Computed values

| compound | symmetry | case | functional | remark | result |
|---|---|---|---|---|---|
| the gas-phase protolysis Sn(CH3)(NH2)3 + NH3 → Sn(NH2)4 + CH4 | - | - | PBE0-D3(BJ)//ωB97X-D3(BJ) | - | molar reaction enthalpy Δ$_{r}$H at T = 298 K -21.1 kJ/mol |
| HfO2 | Pca21 | (100) surface, polar orthorhombic structure, axes b < c < a, 15.7 Å slab, cut between atomic planes 0.17 Å apart, with O outermost on both sides, reconstructed in a cell of 7.13 × 7.13 Å, on one of the slab's two faces, for the Hf atom 0.93 Å below the outermost atom | DFT-r2SCAN | may depend on the slab's thickness; not fully relaxed | Bader charge 2.60 e; shortest Hf-O interatomic distance 1.988 angstrom |
| w-AlN | - | Fe atom occupying an Al lattice site, charge +1, spin 2, about C3v symmetry, nucleus: Al with 4 N at 1.88 to 1.94 Å, 3.06 Å from the atom with the most spin, mean of 3 alike | PBEsol on HSE06 geometries | the isotropic part lacks core polarization | isotropic hyperfine parameter a for ²⁷Al 2.70 MHz; b(²⁷Al) = (A$_{∥}$ − A$_{iso}$)/2 0.74 MHz |
| clean Mo(110) | - | band of the skeletal bend at CH bonded to two C and three Mo (the highest in wavenumber of 5 such; one mode per cell) at the reacting site after the step Pt(MeCp)Me3 → Pt(MeCp)Me2* + Me*, 1.1 nm² cell | r2SCAN+rVV10 | not checked against measurements; other bonds also changed, which the equation doesn't show; the product may have lower forms | infrared intensity I$_{⊥}$ (per cell, field perpendicular to the surface plane) 0.9 km/mol |
| isolated Ni adatom on Ta(100) | - | - | r2SCAN+rVV10 | - | adatom–Ta bond length (shortest) at the most stable site 2.57 angstrom; adsorption height at the most stable site, measured from the clean surface's topmost atom 1.37 angstrom; q$_{Bader}$ at the most stable adsorption site -0.87 e; abs(μ$_{spin}$) on the adatom (Hirshfeld, lowest site) 0.00 μ_B |
| non-crystalline In-Ga oxide of metal composition In:Ga = 2:1 | - | O atom (bonded to 2 In and 1 Ga at 1.85 to 2.08 Å), defect-free, quenched sample 3 | LAK on r2SCAN geometries | such values missed their lab check; a learned potential made the glass | NQCC C_Q for ¹⁷O 4.81 MHz |
| reaction Ru(C6H6)* → Ru(cyclo[CCHCHCHCHCH])* + H* on Ru(10-15) | - | - | harmonic transition-state theory on optB88-vdW//rev-vdW-DF2 | the same calculation in rev-vdW-DF2 missed its lab check on barriers; an adsorbate's ring lies on the surface, and has nearly left its metal; the barrier may be too low, as DFT didn't follow the whole path | log10 of the reverse reaction rate per site in s⁻¹ at unit coverages and 300 °C 5.3 |
| non-crystalline Ga-Zn oxide of metal composition Ga:Zn = 2:1 | - | O atom (bonded to 3 Ga; 2.93 Å from the defect) at an O vacancy holding two H (charge +2; as one H on metal and a hydroxyl; the missing O was bonded to 2 Ga and 1 Zn; nearest metals Ga at 1.8 Å, Ga at 1.9 Å, Zn at 3.2 Å, Ga at 3.4 Å and Ga at 3.5 Å) | HSE06 on r2SCAN geometries | such values missed their lab check; a learned potential made the glass | NQCC C_Q for ¹⁷O 5.27 MHz |
| amorphous In-Ga-Zn oxide (In:Ga:Zn = 1:4:1) | - | O atom (of a hydroxyl; neighbours Ga at 1.89 Å (which has 4 O), In at 2.35 Å (6 O), Zn at 2.38 Å (5 O); H at 0.970 Å; 0.97 Å from the defect) at interstitial H (charge +1; as a hydroxyl; nearest metals Ga at 2.4 Å, In at 2.7 Å, Ga at 3.0 Å, Zn at 3.1 Å and Ga at 3.4 Å), 1 eV broadening, energy scale calibrated to ZnO's measured peak | r2SCAN with half a core hole | such values missed their lab check; a learned potential made the glass | leading-edge position of the O K-edge XAS at σ$_{abs}$ = 0.25 Mb 534.00 eV; intensity-weighted mean energy of the O K-edge absorption (528–548 eV) 540.20 eV; O K-edge XANES peak energy (peak 1 of 3) 537.3 eV; O K-edge photoabsorption peak location (no. 2 of 3) 539.9 eV; position of the 3rd of 3 oxygen K-edge X-ray absorption peaks 547.4 eV |
| GaAl$_{7}$N$_{8}$ | Cm, no. 8 | Au atom occupying a Ga lattice site, an ordered alloy | r2SCAN with HSE06 band edges | spin-orbit coupling matters here, and is left out; less sure for a partly filled d or f shell; the host's gap may be too narrow | (+/0) level relative to the valence band maximum 1.39 eV; donor ionization energy (+/0) 3.84 eV; acceptor ionization energy (0/−) 2.24 eV; (0/−) level's depth below the conduction band minimum 2.99 eV; (−/2−) level relative to the valence band maximum 2.83 eV; (−/2−) level's depth below the conduction band minimum 2.40 eV |
| alpha-quartz GeO$_{2}$ | - | Y atom occupying a Ge lattice site neighboring an O-site vacancy, charge 0, spin 1/2, about C1 symmetry, nucleus: Ge with 3 O at 1.77 to 1.82 Å, with the most spin | PBEsol on HSE06 geometries | this charge is never the stable one; the isotropic part lacks core polarization | ⁷³Ge Fermi contact hyperfine interaction -638 MHz; anisotropic ⁷³Ge hyperfine coupling constant b (A∥ = a + 2b) -17.6 MHz |
| single Ti atom adsorbed on Cu(110) at a biaxial strain of −1.5% | - | - | transition-state theory on r2SCAN+rVV10 | not checked against measurements | hop frequency per pathway in the easiest direction at 25 °C 7.4e+08 s⁻¹; hop frequency per pathway in the easiest direction at 100 °C 3.9e+09 s⁻¹; hop frequency per pathway in the easiest direction at 250 °C 2.5e+10 s⁻¹; hop frequency per pathway in the easiest direction at 400 °C 7.2e+10 s⁻¹ |